First-principles data

formula	space group	functional	result
orthorhombic Au2BaGeS4	#23	DFT-r2SCAN	calculated density 5.97 g/cm3; formation energy with respect to competing phases 12 meV per atom; cohesive energy 3.95 eV/atom
trigonal BiLa2NaSSe	#156	rev-vdW-DF2	calculated density 5.78 g/cm3
ZnBe4S5	I-4	DFT-r2SCAN	calculated density 2.83 g/cm3; formation energy with respect to competing phases 13 meV per atom; cohesive energy 4.31 eV/atom
tetragonal AuLiSe	#129	r2SCAN+D4	calculated density 8.24 g/cm3; formation energy with respect to competing phases 265 meV per atom; electronic DOS g(EF) 0.00 per eV per atom
PbThMo10Re2Se6S10	P-1	DFT-r2SCAN	calculated density 7.24 g/cm3; formation energy with respect to competing phases 24 meV per atom; cohesive energy 5.02 eV/atom
trigonal MoScTc7Zr3	#156	DFT-r2SCAN	calculated density 8.89 g/cm3; formation energy with respect to competing phases 15 meV per atom; cohesive energy 6.20 eV/atom; electronic DOS g(EF) 0.96 per eV per atom
rhombohedral B4Hf2HgNb	#166	DFT-r2SCAN	calculated density 11.60 g/cm3; cohesive energy 6.31 eV/atom; electronic DOS g(EF) 0.26 per eV per atom
triclinic N2O2S4	#2	r2SCAN+rVV10	calculated density 2.16 g/cm3; formation energy with respect to competing phases 298 meV per atom; cohesive energy 3.56 eV/atom